Calculated properties

At the HSE level, rhombohedral ZnIn2Se4 (space group R3m, No. 160) shows a calculated band gap of 0.73 eV. When ZnIn2Se4 (defect chalcopyrite, I-4) is measured, the band gap is 1.82 eV (photoelectric). According to r²SCAN, trigonal K2ReF6 (space group P-3m1, No. 164) has a m*_DOS (electrons) of 21 m_e, a conduction band effective density of states Nc at 300 K of 2.3e+21 cm⁻³, an energy separation to the next conduction band of the same spin of 0.00 eV, a hole mass of 20 m_e, a hole DOS effective mass of 22 m_e and a valence-band effective DOS at 300 K of 2.6e+21 cm⁻³. According to r2SCAN+rVV10, C7H3Br2NO (space group P-1) has an average volume per atom of 13.4 Å^3/atom. According to r2SCAN shifted to the HSE06 gap, double perovskite Pr2MgIrO6 (remark: 4f levels left out) has a calculated E_onset − Eg of 0.02 eV, a photon energy hν at the 10 per micron onset of direct absorption of 1.58 eV, a direct absorption coefficient at 589 nm of 16 per μm and a η_max of an ideal 0.5 μm thick solar cell (direct transitions only) of 23.3 %. At the r²SCAN level, cubic VMnFeGe (space group F-43m, No. 216) shows an average volume per atom of 11.4 Å^3/atom. At the r²SCAN level, tetragonal La3MgPd12 (space group P4/mmm, No. 123) (remark: metallic, and in good metals electrons carry most of the heat) shows a bulk-to-shear modulus ratio of 2.95, a longitudinal speed of sound of 4.20 km s⁻¹, a transverse elastic wave velocity vt of 2.03 km s⁻¹, an average sound velocity of 2.28 km s⁻¹, a Debye temperature of 260 K and a minimal lattice thermal conductivity (k_min) of 0.68 W/(m·K). At the HSE level, monoclinic NaMn2Sb3O6 (space group C2/m, No. 12) shows a largest magnitude of the magnetisation integrated over one Mn-centred atomic sphere of 4.21 μ_B. According to r²SCAN, orthorhombic Lu7YO12 (space group I212121, No. 24) has an E_hull of 2 meV/atom, an E_coh per atom of 7.29 eV per atom and a theoretical density of 8.92 g/cm3.